Simulation summary

formula & space group & system & theory & remark & result \\
\hline
gaseous RuF(OH) & - & name: fluoro(hydroxo)ruthenium & binary-encounter-Bethe (BEB) theory on Hartree-Fock orbitals with an ωB97M-V threshold & not checked against measurements; Hartree-Fock's electronic state may differ from DFT's & total electron-impact ionization cross section at 70 eV 7.03 Å²; total electron-impact ionization cross section at 100 eV 7.29 Å²; total electron-impact ionization cross section at 200 eV 6.42 Å²; total electron-impact ionization cross section at 500 eV 4.11 Å²; total electron-impact ionization cross section at 1000 eV 2.58 Å² \\
molybdenite (MoS$_2$) & P6$_3$/mmc & Y incorporated on the Mo sublattice (YMo), in the growth that favours it most, with chemical potentials relative to the elements of -5.95 eV for Y and -2.81 eV for Mo & r2SCAN+rVV10 with HSE06 band edges & the defect may not keep this charge in a larger cell; not checked against measurements & formation energy with Fermi level at valence band top (charge +1) 4.31 eV \\